rutile tin dioxide, Bi_Sn, charge 0, spin 1/2, about D2h symmetry, nucleus: Sn with 6 O at 2.06 to 2.07 Å, 4.75 Å from the atom with the most spin, mean of 4 alike by HSE06 hybrid DFT (remark: the isotropic part lacks core polarization) -> A(¹¹⁹Sn) principal value (smallest in magnitude) -35.7 MHz, intermediate-magnitude principal component of the tin-119 hyperfine interaction -35.8 MHz, largest-magnitude principal value of the ¹¹⁹Sn hyperfine tensor -36.3 MHz
fluorinated wurtzite ZnO(10-10) (F coverage 11.9 nm⁻²), Al atom (in AlCl2; bonded to 2 Cl, and to F and O of the surface) of reacted AlCl3 (split into AlCl2 (on F and O) and Cl (on Zn)), adsorbed at an areal density of 0.75/nm² by r²SCAN on r²SCAN+rVV10 geometries (remark: the surface is metastable, as it has a lower form; other products may be lower) -> initial-state Bader charge of Al (no core hole) 2.44 e, Bader charge on Al in the core-hole state, including the charge of the hole 2.75 e, gain in QTAIM electron population of the adsorbate due to the core hole (exaggerates the charge transfer) 0.29
a-InGaZnO4, reaction Ga-O + CH3OH → Ga-OCH3 + H-O of one molecule with one Ga-O bond, at one 1.85 Å bond picked as typical, with the attacked Ga bonded to 4 O, and the leaving O to 1 Ga, 1 Zn and 1 In at angles of 112° and 119° to the bond by r²SCAN on r²SCAN+rVV10 geometries (remark: the same calculation in r2SCAN+rVV10 missed its lab check on reaction energies; a learned potential made the glass; other bonds change too; the search is unsure in glasses with a metal; the molecule falls apart with no barrier; the attacked bond doesn't fully break) -> E(product) − E(empty glass) − E(free molecule) 2.43 eV
(111) surface of rhodium carrying 1.0 F per nm² on the terrace, etch step *RhF3 + *F → RhF4(g) (the Rh is an adatom, and takes F from the terrace), 0.99 nm² supercell by r²SCAN+rVV10 (remark: r2SCAN+rVV10's magnetism here may be an artefact) -> qTS(F) of the reacting atom (Bader) -0.64 e